| Compound | Case | Functional | Remark | Heat of reaction at 298 K (ΔH) [eV] |
|---|---|---|---|---|
| overall ALD reaction Mo(PF3)6(g) + 9 N2H4(g) → Mo(s) + 9 N2(g) + 6 PH3(g) + 18 HF(g) | - | ωB97M-V with measured sublimation enthalpies | this method missed its lab check | 4.44 |
| reaction 4 AlH3(N(CH3)3)(g) + RuOF4(g) → Ru(s) + 4 AlF(g) + 4 N(CH3)3(g) + 5 H2(g) + H2O(g) | - | ωB97M(2) with measured sublimation enthalpies | the same calculation in ωB97M-V missed its lab check | -4.94 |
| reaction IrF6(g) + (CH3)2NNH2(g) → Ir(s) + 2 HCN(g) + 6 HF(g) | - | ωB97M-V with measured sublimation enthalpies | this method missed its lab check | -5.27 |
| the reaction Rh(C2H4)2Cp(g) + 5/4 chd(g) → Rh(s) + 25/12 C6H6(g) + 2 C2H4(g) + 5/4 H2(g) | chd: 1,3-cyclohexadiene | ωB97M(2) with measured sublimation enthalpies | the same calculation in ωB97M-V missed its lab check | -0.54 |
| reaction NbI5(g) + 2 SiCl4(g) + 13/2 H2(g) → NbSi2(s) + 8 HCl(g) + 5 HI(g) | - | ωB97M(2) with measured sublimation enthalpies and rev-vdW-DF2's formation energy of the solid | the same calculation in ωB97M-V missed its lab check | 6.88 |
| reaction Ni(acac)2(g) + 2 SiH3Cl(g) → NiSi2(s) + 2 CH3C(O)CHCCH2(g) + H2(g) + 2 HCl(g) + 2 H2O(g) | acac: acetylacetonate | CCSD(T) with measured sublimation enthalpies and rev-vdW-DF2's formation energy of the solid | - | 3.10 |
| reaction Rh(acac)3(g) + 5 AlH(CH3)2(g) → RhAl(s) + 4 AlH2(CH3)(g) + 3 CH2CCHCCH(g) + 3 HCHO(g) + 3 CO(g) + 9 H2(g) | acac: acetylacetonate | ωB97M(2) with measured sublimation enthalpies and rev-vdW-DF2's formation energy of the solid | the same calculation in ωB97M-V missed its lab check | 19.17 |